DFT results

When a Si dangling bond (backed by two O and one Ge) near the interface of SiO2 on Ge(001) (1.1 Å into the amorphous SiO2 from interface 2, total charge 0, reaction: Si-H → bare Si + H in a nearby bond) is calculated with r2SCAN + transition-state theory with a kT/h prefactor (remark: one path at one site in one model; a route with other bond changes is lower; the same calculation in HSE06 missed its lab check), the log10 of the zero-point-corrected forward rate per second (at 125 °C) is -27.8, the log10 of the zero-point-corrected forward rate per second (at 400 °C) is -10.9, the log10 of the zero-point-corrected reverse rate per second (at 125 °C) is 1.6 and the log10 of the zero-point-corrected reverse rate per second (at 400 °C) is 6.4.
We ran optB88-vdW//rev-vdW-DF2 on the reaction CHCHCHCHC* → CHCCHCHC* + H* on W(110) (remark: the same calculation in rev-vdW-DF2 missed its lab check) and found that its activation barrier from the adsorbed reactant is 0.37 eV.
We ran HSE06-D3(BJ)//r2SCAN+rVV10 on the reaction Hf* + 4 F* + 2 Hacnac(g) → Hf vacancy + HfF2(acnac)2(g) + 2 HF(g) (acnac = 4-iminopent-2-en-2-olate) at a top Hf atom (originally bonded to already come out onto the surface, 6.3 Å from its site, and has 6 F) on fluorinated (-111) facet of m-HfO2 carrying 18.3 F per square nanometre (1.31 nm² cell of a rebuilt version of the surface) (remark: r2SCAN+rVV10 missed its lab check on which materials etch; the surface has many rebuilt forms, and lower ones may exist; the surface is metastable, as it has a lower form) and found that its overall reaction energy per atom removed is 2.38 eV.
When the point defect P_Ga in zinc blende GaP [F-43m] (q = 0) is calculated with DFT (r2SCAN) (remark: such values missed their lab check, which had only other elements), the initial-state Ga 2p binding-energy shift from the perfect crystal (mean over 3 atoms 4.3 Å from the defect's centre) is -0.29 eV.
We ran HISS on amorphous indium zinc oxide (1:5 In:Zn) with one O replaced by N (site-averaged, EF at the CBM, relative to ½N2 and ½O2) (remark: a learned potential made the glass; not checked against measurements, and a related check on crystals missed) and found that its formation energy (charge +1) is 5.84 eV and its formation energy (charge -1) is 3.90 eV.
We ran DD-PBE0 on HSE06 geometries on Cl on O's site next to a vacancy of Al in α-Al2O3 [R-3c] (charge -1, spin 1/2, about C1 symmetry, nucleus: Al with 6 O at 1.85 to 1.97 Å, 4.0 Å from the atom with the most spin) and found that its quadrupole coupling eQVzz/h of ²⁷Al is 2.22 MHz and its net spin on the atom (in its Voronoi cell) is 0.004 electrons.
When an O atom (bonded to 4 In; 3.14 Å from the defect) at an O vacancy (charge +2; the missing O was bonded to 3 In and 1 Zn; nearest metals In at 2.4 Å, In at 2.5 Å, In at 2.6 Å, Zn at 2.8 Å and In at 3.5 Å) in amorphous indium gallium zinc oxide with an atomic ratio of In:Ga:Zn = 3:1:2 is calculated with HSE06 on r2SCAN geometries (remark: such values missed their lab check; a learned potential made the glass), the quadrupole coupling C_Q of ¹⁷O is 2.14 MHz.
When an O atom (bonded to 2 In and 1 Ga; 3.08 Å from the defect) at an O vacancy holding one H (charge +1; as H on metal; the missing O was bonded to 2 In and 1 Ga; nearest metals Ga at 1.6 Å, In at 2.2 Å, In at 2.6 Å, In at 3.2 Å and In at 3.6 Å) in amorphous indium gallium zinc oxide with an atomic ratio of In:Ga:Zn = 3:1:1 is calculated with LAK on r2SCAN geometries (remark: such values missed their lab check; a learned potential made the glass), the quadrupole coupling C_Q of ¹⁷O is 5.03 MHz.
When the point defect C_i in monoclinic ScAl7N8 [Cm] (chemically ordered alloy) is calculated with DFT (r2SCAN), the distance from the C atom to its nearest neighbour, N (charge +4) is 1.37 Å, the distance from the C atom to its nearest neighbour, N (charge +3) is 1.43 Å, the distance from the C atom to its nearest neighbour, N (charge +2) is 1.52 Å, the distance from the C atom to its nearest neighbour, N (charge 0) is 1.34 Å, the distance from the C atom to its nearest neighbour, N (charge -1) is 1.40 Å and the distance from the C atom to its nearest neighbour, N (charge -2) is 1.48 Å.
When *BH3 → *BH2 + *H on Rh(111) predosed with chlorine to 7.0 atoms nm⁻² (A = 1.01 nm²) is calculated with harmonic transition-state theory on r2SCAN+rVV10//rev-vdW-DF2 (remark: the same calculation in rev-vdW-DF2 missed its lab check on clean surfaces' barriers; the slab's lower magnetic state isn't used), the log10 of the backward rate constant in s⁻¹ (300 °C, per site at unit coverages) is 9.4.
When a C atom (bonded to H, 2 C and Pt; one of 3 alike) of intact adsorbed Pt(MeCp)Me3 on uncovered (111) face of CoSi2 with a terminal silicon–cobalt–silicon trilayer (coverage = 0.91/nm2) is calculated with r2SCAN+rVV10, the bond length C-H is 1.08 Å, the shortest bond length C-C is 1.40 Å, the longest bond length C-C is 1.47 Å, the bond length C-Pt is 2.32 Å and the height above the adsorbate-free surface's top heavy atom is 2.6 Å.
We ran LAK ΔSCF on r2SCAN geometries on a Ga atom (neighbours O at 1.84, 1.84 and 1.87 Å; H at 1.55 Å; nearest metal Ga at 3.11 Å; 1.55 Å from the defect) at interstitial H (charge -1; as H on metal; nearest metals Ga at 1.5 Å, In at 1.9 Å, In at 3.1 Å, Ga at 3.2 Å and Ga at 3.2 Å) in amorphous ternary oxide containing indium and gallium in a mole ratio of 1 to 1 (remark: not checked against measurements; a learned potential made the glass; usually not the lowest form at this charge; without the cell's charged background, about 0.2 eV higher per unit of positive charge) and found that its core-level Ga 2p binding-energy shift (relative to its element's mean in the defect-free film) is -0.26 eV.